Computed values

Calculations on the reaction Ge (second layer) + Si (top layer) → Ge (top layer) + Si (second layer) (direct exchange between the top two layers; the two bonded atoms swap places directly, with no adatom or vacancy to help) on chlorine-covered silicon (001)-2×1 surface with its in-plane lattice parameter changed by +3.0% (2.51 nm² cell) with RPBE//r2SCAN+rVV10 (remark: not checked against measurements) yield an activation barrier of 3.26 eV and a reverse barrier of 2.97 eV.
With HSE06-D3(BJ)//r2SCAN+rVV10, we obtain for the reaction HfCp(NMe2)3 → Hf(C5H5)(NMe2)2* + NMe2* (opening one of the surface's Si-O bonds; HfCp(NMe2)3 = (cyclopentadienyl)tris(dimethylamido)hafnium) on a-SiO2 surface covered with fluorine at 4.1 atoms/nm² (1.45 nm² cell) (remark: r2SCAN+rVV10 missed its lab check on barriers; one patch of a glass that a learned potential made; the slab has a lower form) an activation barrier (from the adsorbed state) of 0.00 eV and a transition-state energy (relative to the separated reactants) of -0.90 eV.